SnCl3(NH3) + Cl⁺ + 2e⁻ channel in the electron ionization of gas-phase SnCl4(NH3) by ωB97M-V//ωB97X-D3(BJ) (remark: not checked against measurements) -> thermodynamic energy threshold E_thr at 0 K 16.40 eV
the gas-phase dissociative electron attachment e⁻ + Ta(OEt)5 → Ta(OEt)4⁻ + OEt by r2SCAN-D4//ωB97X-D3(BJ) (remark: not checked against measurements; a structure keeps a stray imaginary mode) -> thermodynamic energy threshold E_thr at 0 K 3.74 eV
gas-phase ion-pair formation e⁻ + TaCl(NMe2) → Ta(NMe2)⁺ + Cl⁻ + e⁻ by ωB97M-V//ωB97X-D3(BJ) (remark: not checked against measurements; a ground state's spin is unsure; spin-contaminated) -> thermodynamic energy threshold E_thr at 0 K 8.14 eV
gas-phase dissociative electron attachment e⁻ + SiH2(SiMe3) → SiH2⁻ + SiMe3 by CCSD(T)//ωB97X-D3(BJ) (remark: not checked against measurements) -> thermodynamic energy threshold E_thr at 0 K 1.46 eV
the gas-phase ion-pair formation e⁻ + SeH(OEt) → SeH⁻ + OEt⁺ (rearranged) + e⁻ by ωB97M-V//ωB97X-D3(BJ) (remark: not checked against measurements) -> thermodynamic energy threshold E_thr at 0 K 6.27 eV
gas-phase ion-pair formation e⁻ + TeH(NHMe) → TeH⁻ + NHMe⁺ (rearranged) + e⁻ by ωB97M-V//ωB97X-D3(BJ) (remark: not checked against measurements) -> thermodynamic energy threshold E_thr at 0 K 5.81 eV
gas-phase dissociative electron attachment e⁻ + Ta(iPr)Cl4 → Ta(iPr)Cl3 + Cl⁻ by B2GP-PLYP-D3(BJ)//ωB97X-D3(BJ) (remark: not checked against measurements) -> thermodynamic energy threshold E_thr at 0 K 0.43 eV
ReOCl + Cl⁺ + 2e⁻ channel in the electron ionization of gas-phase ReOCl2 by CCSD(T)//ωB97X-D3(BJ) (remark: not checked against measurements; some of this molecule's thresholds have a large triples correction) -> thermodynamic energy threshold E_thr at 0 K 17.16 eV